gas-phase dissociative ionization e⁻ + RhCp(C4H6) → Rh(C4H6) + Cp⁺ + 2 e⁻, ligand: butadiene; ωB97M-V//ωB97X-D3(BJ) (remark: not checked against measurements); 0 K thermochemical limit for the reaction: 12.57 eV
gas-phase reaction Sb(NEt2)3 + NH3 → Sb(NH2)(NEt2)2 + HNEt2; ωB97M(2)//PBE0-D3(BJ) (remark: not checked against measurements); reaction enthalpy at 298 K: 2.8 kJ/mol
Ca+Hf co-substituted Al<sub>0.67</sub>Sc<sub>0.33</sub>N in the zinc blende structure (cation site fractions: Ca 2.08%, Hf 2.08%), zero stress, one Al<sub>30</sub>Sc<sub>16</sub>HfCaN<sub>48</sub> special quasirandom structure (SQS); r2SCAN+rVV10; CN_eff(Al): 4.0; average bond length of Al: 1.914 Å; CN_eff(Sc): 4.0; average bond length of Sc: 2.075 Å; CN_eff(Ca): 4.0; average bond length of Ca: 2.245 Å
α-Al<sub>2</sub>O<sub>3</sub>, Nb-on-Al substitution, minimum-energy configuration at every charge state; HSE06 (remark: not checked against measurements); defect relaxation volume in charge state +1 at E<sub>F</sub> = E<sub>VBM</sub>: 9.2 Å3; relaxation volume of the defect with charge +1, electron chemical potential at the CBM: 17.4 Å3
the gas-phase dissociative ionization e⁻ + PdCl2(PMe3) → PdCl2⁺ + PMe3 + 2 e⁻; B2GP-PLYP-D3(BJ)//ωB97X-D3(BJ) (remark: not checked against measurements); 0 K thermochemical limit for the reaction: 14.13 eV
single-layer NbOI<sub>2</sub> sheet with the NbOI<sub>2</sub>-type lattice, in a form with the cell's two metals shifted opposite ways, on its own relaxed lattice; r2SCAN+rVV10 (remark: not checked against measurements); relative energy vs. the polar state: 1.69 meV per 8-atom cell
Ti(NH)Cl adsorbed on N/Ti-terminated TiN(100); rev-vdW-DF2 (remark: this method missed its lab check); E<sub>f</sub> (vs. Ti(s), HCl(g), NH<sub>3</sub>(g), H<sub>2</sub>(g)): -2.45 eV
a-SiO_x with x = 1.75 (simulation cell: Si<sub>40</sub>O<sub>70</sub>), reaction Si-Si + HF → Si-F + H-Si of one molecule with one Si-Si bond, at one 2.35 Å bond picked for a low product, with the attacked Si bonded to 3 O and 1 Si, and the leaving Si to 3 O and 1 Si at angles of 106°, 111° and 113° to the bond; rev-vdW-DF2 on r2SCAN+rVV10 geometries (remark: barely checked against measurements; the glass is a bond-switching model; other bonds change too; probably about 0.2 eV too low, to judge by coupled cluster on molecules); reaction barrier measured from the free molecule and the empty glass: 1.29 eV; activation energy relative to the molecule's lowest-energy state next to the bond: 1.72 eV
elementary step N(CH<sub>3</sub>)<sub>3</sub>* + * → CH<sub>3</sub>N(CH<sub>2</sub>)CH<sub>3</sub>* + H* on W(110); optB88-vdW//rev-vdW-DF2 (remark: not checked against measurements); reaction energy relative to isolated adsorbed species, without coadsorbate interactions: -0.69 eV
gas-phase ion-pair formation e⁻ + HfEt(NMe2) → Hf(NMe2)⁺ + C2H5⁻ + e⁻; ωB97M-V//ωB97X-D3(BJ) (remark: not checked against measurements; the spin-orbit correction may lower a closed shell slightly too much); 0 K thermochemical limit for the reaction: 8.91 eV
a-InGaZnO (In:Ga:Zn = 2:2:1), Ga atom (bonded to 5 O; 3.83 Å from the defect) at interstitial H (charge +1; as a hydroxyl; nearest metals Ga at 2.3 Å, Ga at 2.4 Å, Ga at 2.6 Å, Zn at 2.7 Å and In at 2.7 Å); LAK on r2SCAN geometries (remark: such values missed their lab check; a learned potential made the glass); ⁷¹Ga QCC (C_Q): -9.0 MHz
Si(100)-(2×1), with one H on each dimer atom, Cl atom (in BCl2; bonded to B; one of 2 alike) of the adsorbed product of the step Si-H* + BCl3 → Si-BCl2* + HCl, coverage 0.85 per nm²; PBEsol ΔSCF on r2SCAN+rVV10 geometries (remark: its lab check passed, but had no case like this; the product may have lower forms); Cl 2p3/2 XPS binding energy referred to the vacuum level of the surface before adsorption and calibrated to a single measured peak: 204.65 eV